Calculated properties

- H_i defect in amorphous In-Ga-Zn oxide, cation ratio In:Ga:Zn = 1:1:4, 156-atom sample no. 4, Fermi level at the conduction band minimum, against ½H2: HSE06 hybrid DFT (remark: a learned potential made the glass; not checked against measurements; includes a lasting rearrangement of the glass) lowest formation energy over all sites for a hydroxyl next to two trapped electrons at charge -1 -0.84 eV
- amorphous In-Zn oxide (In:Zn = 1:1), O atom (bonded to 4 Zn; 3.34 Å from the defect) at an O vacancy (charge 0; the missing O was bonded to 1 In and 3 Zn; nearest metals In at 1.5 Å, Zn at 1.7 Å, Zn at 2.4 Å, Zn at 2.4 Å and In at 3.4 Å): r2SCAN meta-GGA (remark: not checked against measurements; a learned potential made the glass; with the core hole its sign may differ) initial-state ΔBE(O 1s) vs. the O mean in the defect-free film 0.32 eV, initial-state ΔBE(O 1s) vs. the same atom without the defect 0.00 eV
- amorphous In-Ga-Zn-O (In:Ga:Zn = 2:2:1), O atom (bonded to 1 In and 2 Ga; 3.85 Å from the defect) at interstitial H (charge +1; as a hydroxyl; nearest metals Ga at 2.2 Å, Ga at 2.5 Å, Ga at 2.7 Å, In at 2.8 Å and Ga at 3.3 Å): LAK on r²SCAN geometries (remark: such values missed their lab check; a learned potential made the glass) ¹⁷O quadrupolar coupling constant C_Q 4.96 MHz
- Si DB backed by three Si atoms near the Si(001)/HfO$_{2}$ interface, 0.6 Å into the Si from interface 1, the upper (001) face of Si against HfO2, total charge 0, reaction: Si• + H2 → Si-H + H: r²SCAN+rVV10 + transition-state theory with a kT/h prefactor (remark: one path at one site in one model; the released atom ends up bonded, not free; the same calculation in HSE06 missed its lab check) order of magnitude, log10(k/s⁻¹), of the forward rate with zero-point vibrational energy correction at 125 °C 1.7, order of magnitude, log10(k/s⁻¹), of the forward rate with zero-point vibrational energy correction at 400 °C 6.5, base-10 logarithm of the reverse rate constant (s⁻¹) including zero-point energy at 125 °C 5.6, base-10 logarithm of the reverse rate constant (s⁻¹) including zero-point energy at 400 °C 8.8
- beta-N$_{4}$Si$_{3}$, La$_\text{Si}$: DD-RSH-CAM (remark: this charge state isn't settled) La–N nearest-neighbour bond length for charge -1 2.28 Å, displacement of La from the lattice site in charge state -1 2.19 Å, La–N nearest-neighbour bond length for charge -2 2.33 Å, displacement of La from the lattice site in charge state -2 2.22 Å, La–N nearest-neighbour bond length for charge -3 2.42 Å, displacement of La from the lattice site in charge state -3 2.30 Å
- *AlClF → *AlF + *Cl on the Al/Ir-terminated IrAl(110) facet: optB88-vdW//rev-vdW-DF2 (remark: the same calculation in rev-vdW-DF2 missed its lab check) activation barrier relative to the adsorbed reactant 0.48 eV
- 4H-CSi, Y$_\text{Si}$, 4H polytype, charge 0, spin 1/2, on the quasi-cubic site of Si, about Cs symmetry, nucleus: C with 3 Si at 1.81 to 1.83 Å and 1 Y at 2.20 Å, 3.77 Å from the atom with the most spin, mean of 2 alike: PBEsol on HSE06 geometries isotropic ¹³C hyperfine coupling constant 3.37 MHz, anisotropic ¹³C HFC A$_{aniso}$ (A∥ = A$_{iso}$ + 2A_aniso) 6.31 MHz, Voronoi spin population of the atom 0.066 electrons
- amorphous In-Ga-Zn-O (In:Ga:Zn = 4:1:1), O atom (bonded to 2 In and 1 Zn; 2.89 Å from the defect) at an O vacancy (charge +2; the missing O was bonded to 3 In and 1 Zn; nearest metals In at 2.4 Å, In at 2.4 Å, In at 2.5 Å, Zn at 2.5 Å and Zn at 3.2 Å): LAK on r²SCAN geometries (remark: such values missed their lab check; a learned potential made the glass) ¹⁷O quadrupolar coupling constant C_Q 5.32 MHz
- a-InGaZnO$_{4}$ (cooling rate 3 K/ps), O atom (bonded to 1 In, 1 Ga and 1 Zn; 3.74 Å from the defect) at an O vacancy holding one H (charge +1; as H on metal; the missing O was bonded to 2 Ga and 2 Zn; nearest metals Zn at 1.6 Å, Zn at 2.2 Å, Ga at 2.3 Å, Ga at 2.6 Å and Ga at 3.5 Å): LAK on r²SCAN geometries (remark: such values missed their lab check; a learned potential made the glass) ¹⁷O quadrupolar coupling constant C_Q 4.58 MHz
- α-cristobalite SiO2(101) with 4.9 single silanols per nm², Hf atom (in C6H15HfO3; bonded to 3 O, and to 2 O of the surface) of the adsorbed product of the step O-H* + Hf(OEt)4 → O-Hf(OEt)3* + EtOH, coverage 0.61 per nm²: r²SCAN on r²SCAN+rVV10 geometries (remark: the product may have lower forms) ground-state partial charge on Hf from Bader analysis 2.59 e, Bader charge on core-ionised Hf, counting the hole's positive charge 2.74 e, Bader electron gain ΔN of the adsorbate in response to core ionization (overestimates the transferred charge) 0.25
- the reaction WBr2* + H* → WBr* + HBr* on W(110): r²SCAN+rVV10//rev-vdW-DF2 (remark: the same calculation in rev-vdW-DF2 missed its lab check; probably too high; only an estimate, as no saddle converged) activation barrier with respect to the separately adsorbed reactants 3.29 eV
- atomic Si adsorbed on Co/Si-terminated CoSi(100) precovered with 7.7 O per nm², 1.17 nm² cell: rev-vdW-DF2 (remark: the layer rearranges into a lower form than its reference; the layer has a lower arrangement that the search missed) sum of net atomic Bader charges over the adsorbate 0.41 e, adsorbate-induced work function change -0.07 eV, highest unscaled harmonic adsorbate frequency ω$_{max}$ 314 1/cm
- reaction Cu(dmap)* → Cu* + dmap* on Cu(111), dmap: 1-dimethylamino-2-propoxide: optB88-vdW//rev-vdW-DF2 (remark: this method puts whole depositions too far uphill) reaction energy E$_{rxn}$, non-interacting separate adsorbates 0.26 eV
- gas-phase ion-pair formation e⁻ + ZrCl4(PMe3) → ZrCl4⁻ + PMe3⁺ + e⁻: ωB97M-V//ωB97X-D3(BJ) (remark: not checked against measurements) reaction threshold energy from thermochemistry at 0 K 7.12 eV
- amorphous In-Ga-Zn-O (In:Ga:Zn = 3:1:2), O atom (bonded to 2 In and 1 Zn at 1.90 to 2.08 Å), defect-free, quenched sample 7: r2SCAN meta-GGA (remark: such values missed their lab check; a learned potential made the glass) ¹⁷O quadrupolar coupling constant C_Q 4.39 MHz, quadrupole asymmetry parameter η 0.61
- acetone adsorbed on bare Mo(110), coverage 0.89 per nm², intact: r²SCAN+rVV10 shortest O-Mo bond length between adsorbate and surface 2.14 Å, shortest C-Mo bond length between adsorbate and surface 2.17 Å, maximum change in C–O bond length upon adsorption 0.253 Å, maximum change in C–H bond length upon adsorption 0.026 Å
- gas-phase dissociative electron attachment e⁻ + AlMe2(NEt2) → AlMe(NEt2)⁻ + CH3: r²SCAN-D4//ωB97X-D3(BJ) (remark: not checked against measurements) reaction threshold energy from thermochemistry at 0 K 2.41 eV
- isolated Se⁰–Te⁰ atom pair, lowest electronic state found, classical scattering by the repulsive part of the potential, by centre-of-mass energy: scalar-relativistic MP2 (remark: not checked against measurements) cross section for momentum transfer at an energy of 100 eV 5.01 Å², cross section for momentum transfer at an energy of 300 eV 3.14 Å²
- gas-phase dissociation ZrCl3(NEt2) → ZrCl3 + NEt2: PBE0-D3(BJ)//ωB97X-D3(BJ) (remark: not checked against measurements) bond dissociation energy (BDE) at 0 K 3.78 eV
- one Cu atom on free-standing graphene with a divacancy rebuilt as three pentagons and three heptagons, where it lands: r²SCAN+rVV10 (remark: this method missed its lab check) out-of-plane distance from the centre plane of the sheet 1.58 Å
- diffusion of the Al self-interstitial along the (101)[010] symmetric tilt grain boundary in θ-CuAl2: r2SCAN meta-GGA (remark: not checked against measurements; the defect's lowest form includes an antisite, and might come apart; a lower structure of the clean boundary exists) segregation energy relative to the same defect in bulk CuAl$_{2}$ (negative = favourable) -0.77 eV
- gas-phase reaction CH3CH2CCH → CH2CCH + CH3: RPBE//PBE0-D3(BJ) enthalpy change for the reaction at 298 K 282.2 kJ/mol
- alpha-Al$_{2}$O$_{3}$ (space group R-3c, No. 167), Cu$_\text{i}$, charge +3, spin 1, about S6 symmetry, nucleus: O with 4 Al at 1.84 to 2.01 Å, 4.6 Å from the atom with the most spin, mean of 6 alike: DD-PBE0 on HSE06 geometries isotropic part of the ¹⁷O hyperfine tensor -0.67 MHz, b(¹⁷O) in A∥ = a + 2b -0.58 MHz, ¹⁷O quadrupolar coupling constant C$_{Q}$ 2.39 MHz, Voronoi spin population of the atom 0.005 electrons
- amorphous In-Ga-Zn oxide (In:Ga:Zn = 1:2:1), O atom (bonded to 2 In and 1 Ga at 1.93 to 2.04 Å), defect-free, quenched sample 3: r²SCAN with semicore states (remark: such values missed their lab check; a learned potential made the glass; the sign means little, as η is near 1) ¹⁷O quadrupolar coupling constant C_Q 6.03 MHz